Computed values

* Ru3Co5Zr6Mg2 [Pm]: SOGGA (remark: doubtful: it includes the strain energy of another functional's geometry) excess enthalpy over a mechanical mixture of R-3m MgZr3Ru4 and R-3m MgZr3Co4 -2.846 meV atom⁻¹